{"compound": "Ru2CuZn9 intermetallic", "space_group": "P4/mmm", "system": "neutral Zn_Cu defect, 48-atom cell", "method": "DFT-PBEsol", "density of electronic states g(E) within roughly 0.4 eV on either side of the Fermi level [states/eV per atom]": 0.406}
{"compound": "Ti5In2 intermetallic", "space_group": "C2/m", "method": "DFT-HSE06", "density of electronic states g(E) within roughly 0.4 eV on either side of the Fermi level [states/eV per atom]": 0.658}
{"compound": "hafnium tantalum tungsten silicide HfTa2WSi2", "space_group": "Fmm2", "system": "Ge_Si defect, 1 in 12", "method": "rMS-RPBEl", "density of electronic states g(E) within roughly 0.4 eV on either side of the Fermi level [states/eV per atom]": 0.596}
{"compound": "Ti2Pd3In", "space_group": "P-3m1", "system": "Zr substituting for Ti (next to 3 In, 8 Pd and 3 Ti), 1 in 12", "method": "DFT (LDA)", "density of electronic states g(E) within roughly 0.4 eV on either side of the Fermi level [states/eV per atom]": 0.964}
{"compound": "Nb2W2S5Te3", "space_group": "Cm", "system": "P substituting for S (site 2 of 5), 1 in 10", "method": "HSE06+D3(BJ)", "remark": "doubtful: the cells may differ in a second way, such as a distortion that only some of them made, so their differences needn't come from the stated change", "density of electronic states g(E) within roughly 0.4 eV on either side of the Fermi level [states/eV per atom]": 0.323}
{"compound": "TiCoNi6 intermetallic", "space_group": "P4/mmm", "system": "Fe_Ni defect (site 1 of 2), 1 in 24", "method": "DFT-PBEsol", "density of electronic states g(E) within roughly 0.4 eV on either side of the Fermi level [states/eV per atom]": 1.098, "spin polarization P close to the Fermi level [%]": -55.49, "total spin moment per cell [Bohr magnetons]": 16.38, "largest local spin magnetic moment μ_spin [Bohr magnetons]": 2.077}
{"compound": "Pt2ZrS2Te4", "space_group": "P3m1", "system": "I_S defect (site 2 of 2), 1 in 8", "method": "r2SCAN+rVV10", "density of electronic states g(E) within roughly 0.4 eV on either side of the Fermi level [states/eV per atom]": 0.368}
{"compound": "V3B2", "space_group": "Cmcm", "method": "DFT-PBEsol", "density of electronic states g(E) within roughly 0.4 eV on either side of the Fermi level [states/eV per atom]": 0.593, "modulus of rigidity (Hill average) [GPa]": 97.40, "Hill Young's modulus EH [GPa]": 256.2, "frequency of the highest optical mode at Γ in the computed cell [cm^-1]": 817.3, "Poisson's ratio (Hill)": 0.315, "longitudinal wave speed cL in a polycrystal [km s⁻¹]": 8.008}
{"compound": "Mo6PtGa", "space_group": "Pm-3", "method": "DFT-r2SCAN", "density of electronic states g(E) within roughly 0.4 eV on either side of the Fermi level [states/eV per atom]": 0.656}
{"compound": "CaLaPt4 intermetallic", "space_group": "F-43m", "system": "Au_Pt defect, 1 in 16", "method": "HSE12", "density of electronic states g(E) within roughly 0.4 eV on either side of the Fermi level [states/eV per atom]": 0.434}
{"compound": "Hf4SiC2", "space_group": "P21/m", "system": "neutral Va_Hf defect (3-fold site), 28-atom cell", "method": "r2SCAN-L", "density of electronic states g(E) within roughly 0.4 eV on either side of the Fermi level [states/eV per atom]": 0.430}
{"compound": "Mo4C3Si", "space_group": "Pmm2", "method": "DFT-PBEsol", "density of electronic states g(E) within roughly 0.4 eV on either side of the Fermi level [states/eV per atom]": 0.360}
{"compound": "strontium calcium tantalum oxide Sr2CaTaO6", "space_group": "P21/c", "method": "r2SCAN-L", "density of electronic states g(E) within roughly 0.4 eV on either side of the Fermi level [states/eV per atom]": 1.016}
{"compound": "Zr5Ga4 intermetallic", "space_group": "P63/mcm", "system": "Na_Zr defect (14-fold site), 1 in 20", "method": "HSEsol", "density of electronic states g(E) within roughly 0.4 eV on either side of the Fermi level [states/eV per atom]": 0.655}
{"compound": "Y5Te", "space_group": "P4/mmm", "system": "P substituting for Te, 1 in 4", "method": "DFT (LDA)", "density of electronic states g(E) within roughly 0.4 eV on either side of the Fermi level [states/eV per atom]": 1.402}
{"compound": "scandium iron telluride Sc6FeTe2", "space_group": "P-62m", "system": "Mn_Fe defect, 16.7% Mn", "method": "DFT-PBEsol", "density of electronic states g(E) within roughly 0.4 eV on either side of the Fermi level [states/eV per atom]": 1.011, "spin polarization P close to the Fermi level [%]": 0.46, "total spin moment per cell [Bohr magnetons]": 0.367, "largest local spin magnetic moment μ_spin [Bohr magnetons]": 0.434}
{"compound": "IrAl3 intermetallic", "space_group": "P63/mmc", "system": "Cd_Ir defect, 25% Cd", "method": "LDA (VWN)", "remark": "doubtful: the cells may differ in a second way, such as a distortion that only some of them made, so their differences needn't come from the stated change", "density of electronic states g(E) within roughly 0.4 eV on either side of the Fermi level [states/eV per atom]": 0.277}
{"compound": "Mg7Sn intermetallic", "space_group": "I4/mmm", "system": "Bi_Sn defect, 1 in 9", "method": "HSEsol", "density of electronic states g(E) within roughly 0.4 eV on either side of the Fermi level [states/eV per atom]": 0.339}
{"compound": "TiFe2Co5 intermetallic", "space_group": "I4/mmm", "system": "neutral Va_Co defect (14-fold site), 32-atom cell", "method": "DFT-PBEsol", "density of electronic states g(E) within roughly 0.4 eV on either side of the Fermi level [states/eV per atom]": 0.966, "spin polarization P close to the Fermi level [%]": -55.62, "total spin moment per cell [Bohr magnetons]": 42.63, "largest local spin magnetic moment μ_spin [Bohr magnetons]": 2.695}
{"compound": "MoW2Si5C8", "space_group": "R3m", "system": "Ge_C defect (site 1 of 8), 12.5% Ge", "method": "OFR2", "density of electronic states g(E) within roughly 0.4 eV on either side of the Fermi level [states/eV per atom]": 0.396}
{"compound": "Zr5C4N", "space_group": "Immm", "system": "neutral Va_C defect (site 2 of 2), 30-atom cell", "method": "OFR2", "density of electronic states g(E) within roughly 0.4 eV on either side of the Fermi level [states/eV per atom]": 0.211}
{"compound": "Au4Cu", "space_group": "I4/mmm", "system": "Pd substituting for Au (next to 8 Au and 4 Cu), 1 in 20", "method": "DFT-HSE06", "remark": "doubtful: the k-mesh, or the interpolation on it, may be too coarse", "density of electronic states g(E) within roughly 0.4 eV on either side of the Fermi level [states/eV per atom]": 0.213}
{"compound": "TaNi7", "space_group": "P-6m2", "system": "neutral Ni vacancy (site 2 of 3), 24-atom cell", "method": "DFT-r2SCAN", "density of electronic states g(E) within roughly 0.4 eV on either side of the Fermi level [states/eV per atom]": 1.323}
{"compound": "Ta2Ir2Au intermetallic", "space_group": "P4/mbm", "system": "neutral Ir_Ta defect, 30-atom cell", "method": "DFT-PBEsol", "density of electronic states g(E) within roughly 0.4 eV on either side of the Fermi level [states/eV per atom]": 0.570}
{"compound": "Ba3Ru2ZnO9", "space_group": "P-3m1", "method": "SOGGA", "density of electronic states g(E) within roughly 0.4 eV on either side of the Fermi level [states/eV per atom]": 0.587}
{"compound": "Ba2MgAl3Ge4", "space_group": "P-4m2", "system": "neutral Ge vacancy (site 3 of 3), 30-atom cell", "method": "DFT-r2SCAN", "density of electronic states g(E) within roughly 0.4 eV on either side of the Fermi level [states/eV per atom]": 0.301}
{"compound": "Co2PtNi2Al5", "space_group": "P4mm", "system": "neutral Pt-on-Al antisite (next to 5 Al, 4 Ni and 4 Pt), 40-atom cell", "method": "DFT-PBEsol", "density of electronic states g(E) within roughly 0.4 eV on either side of the Fermi level [states/eV per atom]": 0.490}
{"compound": "magnesium rhodium carbide Mg2Rh6C", "space_group": "Fm-3m", "system": "Ge_C defect, 1 in 4", "method": "r2SCAN+SOC", "density of electronic states g(E) within roughly 0.4 eV on either side of the Fermi level [states/eV per atom]": 0.812}
{"compound": "B2 ruthenium aluminide", "system": "Bi_Ru defect, 1 in 16", "method": "MS1", "density of electronic states g(E) within roughly 0.4 eV on either side of the Fermi level [states/eV per atom]": 0.565}
{"compound": "Zr3TaMn8", "space_group": "Cm", "system": "Re substituting for Mn (site 3 of 4), 1 in 24", "method": "DFT-PBEsol", "density of electronic states g(E) within roughly 0.4 eV on either side of the Fermi level [states/eV per atom]": 1.243, "spin polarization P close to the Fermi level [%]": 18.77, "total spin moment per cell [Bohr magnetons]": 16.68, "largest local spin magnetic moment μ_spin [Bohr magnetons]": 1.009}
{"compound": "NbIr", "space_group": "P4/mmm", "system": "Ca substituting for Ir, 1 in 16", "method": "DFT-PBEsol", "density of electronic states g(E) within roughly 0.4 eV on either side of the Fermi level [states/eV per atom]": 0.768}
{"compound": "Sc2Mn2SiGe", "space_group": "Pmn21", "method": "HISS", "remark": "not the ground state", "density of electronic states g(E) within roughly 0.4 eV on either side of the Fermi level [states/eV per atom]": 0.345, "spin polarization P close to the Fermi level [%]": -61.61, "largest local spin magnetic moment μ_spin [Bohr magnetons]": 4.204}